First-principles data

An O substitutional on C complexed with a P substitutional on Si (OC–PSi) in 4H-silicon carbide [P63mc, No. 186] (4H structure, net charge +2, Cs-symmetric geometry) was studied in PBEsol at r²SCAN's lattice, where its mean distance from P to 3 C neighbours (for the defect's P) equals 1.788 Å and its mean distance from O to 3 Si neighbours (for the defect's O) equals 1.850 Å.